Computed values

- NaAgSc2O4 (P2/m), (10-1) surface: band alignment (HSE06, as a correction to r2SCAN+rVV10) (remark: from the mean of two faces 0.7 eV apart) lowest carrier injection barrier from InP calculated with the HSE06 hybrid functional -0.50 eV, HSE06 hole injection barrier from InP at the lowest-energy surface -0.50 eV, HSE06 conduction band offset relative to InP for the most stable surface 2.78 eV